DFT results

| compound | symmetry | case | method | remark | result |
|---|---|---|---|---|---|
| silicon | - | substitutional C neighboring substitutional Sb ($\mathrm{C_{Si}}$–$\mathrm{Sb_{Si}}$), total magnetic moment 1 μB for q = 0 and 0 μB for q = -1 | DD-r2SCAN | such values missed their lab check | emission width at 0 K (hole capture at charge -1) 0.17 eV |
| amorphous phase of Si$_4$O$_5$N$_2$ | - | reaction Si-N + H2 → Si-H + H-N of one molecule with one Si-N bond, one representative bond, length 1.73 Å, reacting Si center with 2 O and 2 N neighbors, departing N with 3 Si at 131° and 131° relative to the bond | PBE0-D3(BJ) on r2SCAN+rVV10 geometries | not checked against measurements; a learned potential made the glass | energy of the molecule beside the bond before it reacts (relative to the free gas and the empty glass) -0.15 eV |
| bare InP(110) | - | recoil ejection of P from the surface, kick 25° from the outward normal at a random open azimuth to the P atom, which has 3 P-In bonds to the surface and lies 0.01 Å below the highest atom, 1.47 nm² cell at 0 K | r2SCAN molecular dynamics | not checked against measurements; from the kinematics of one elastic head-on hit from behind, so not a sputtering threshold | minimum He ion energy to give the threshold recoil 17.5 eV; minimum Ne ion energy to give the threshold recoil 7.42 eV; minimum Ar ion energy to give the threshold recoil 7.20 eV; minimum Kr ion energy to give the threshold recoil 8.99 eV; minimum Xe ion energy to give the threshold recoil 11.5 eV; minimum electron energy to give the threshold recoil 91.8 keV |
| amorphous In-Ga-Zn-O (In:Ga:Zn = 1:4:1) | - | O atom (bonded to 1 In and 2 Ga at 1.84 to 2.28 Å), sample 4, generated by quenching, no defect introduced | r2SCAN with semicore states | such values missed their lab check; a learned potential made the glass | quadrupole coupling C_Q of ¹⁷O 5.17 MHz |
| amorphous In-Ga-Zn-O (In:Ga:Zn = 1:1:4) | - | Zn atom (bonded to 4 O; 3.89 Å from the defect) at an O vacancy (charge +2; the missing O was bonded to 4 Zn; nearest metals Zn at 1.9 Å, Zn at 2.0 Å, Zn at 2.2 Å, Zn at 2.5 Å and Zn at 3.4 Å) | LAK on r2SCAN geometries | such values missed their lab check; a learned potential made the glass; includes a lasting rearrangement of the glass | quadrupole coupling C_Q of ⁶⁷Zn 12.1 MHz |
| anatase titania | #141 | Ti vacancy ($\mathrm{V_{Ti}}$), μ$_{tot}$(q = -2) = 0 μB, μ$_{tot}$(q = -3) = 1 μB, q = -2 in a metastable atomic configuration | DD-r2SCAN | one charge is never the lowest (negative U); a lower electronic state was found; one vibration describes it poorly; the host also self-traps holes; such barriers missed their lab check, and real ones can be far lower | classical capture barrier from the configuration-coordinate curves (hole capture at charge -3) 0.59 eV |
| α-cristobalite SiO$_2$(101) surface with 4.9 single silanol groups per nm² | - | band of the symmetric C-H stretch of CH3 bonded to two Al (one mode per cell) at the reacting site after the step O-SiMe3* + Al2Me6 → O-Al2Me5* + SiMe4 (earlier: SiMe3(NMe2) binds at O-H and loses NMe2 as HNMe2), simulation cell of 1.6 nm² | rev-vdW-DF2 | the product may have lower forms | mean length of the stretching bonds 1.105 Å |
| Me-amd adsorbed on Al/Cu-terminated η2-CuAl(001) (axes b < c < a) | - | Me-amd: N,N'-dimethylacetamidinate | rev-vdW-DF2 | - | shortest bond from adsorbate N to surface Al 1.95 Å; longest C-N bond length within the adsorbate 1.47 Å; C-C bond length within the adsorbate 1.51 Å |
| pristine GaN(10$\bar{1}$0) | - | ordered monolayer of the sulfonic acid C10H5F17O3S (R-SO3H → RSO3* + H*, R = 1H,1H,2H,2H-perfluorodecyl, H* on a surface anion), areal density 2.43 nm⁻², 2-molecule supercell | BEEF-vdW on rev-vdW-DF2 geometries | this kind of calculation missed its lab check; such changes were mostly too negative | change in work function on coating (the step in the vacuum level, with no band bending) 0.01 eV |
| hydrogenated amorphous silicon carbide (SiC:H) with 42% H (modelled as Si40C44H60) | - | reaction Si-C + HBr → Si-Br + H-C of one molecule with one Si-C bond, at one 1.92 Å bond picked as typical, with the attacked Si bonded to 4 C, and the leaving C to 2 H and 2 Si at angles of 103°, 109° and 120° to the bond, in the product | r2SCAN+rVV10 | the glass is a bond-switching model | Bader charge of the attacked Si 2.59 e; Bader charge of the leaving C -0.66 e; Bader charge of the molecule's Br -0.64 e; Bader charge of the transferred H 0.00 e |
| (100)-oriented Si$_{0.5}$Ge$_{0.5}$ with a 2×1 surface whose dimer atoms each carry one H | - | etch step F2(g) → F (on the site's neighbour Si) + F (on the site's own Si), with the surface's Si-Si (the named bond) parted (the first reaction of F2 near the Si-Si back bond of (*GeH)(*Si)2SiH), near the site: one Si that starts bonded to Si at 2.35, Si at 2.36, Si at 2.40 and Ge at 2.41 Å, 1.22 nm² cell | r2SCAN+rVV10 | one random arrangement of the alloy | zero-point correction to the reaction energy (from the separated reactants to the product) 0.08 eV |
| Ti2AlC | P63/mmc | Ge migration by the vacancy mechanism, on Al's site, paired with a vacancy of Al | r2SCAN | - | Bader charge of Ge (at the transition state) -1.39 e; magnetic moment of Ge (at the transition state) 0 μB; relaxation volume (at the transition state) -0.8 Å³; shortest Ge-Ti distance (at the transition state) 2.85 Å; shortest Ge-Al distance (at the transition state) 3.10 Å |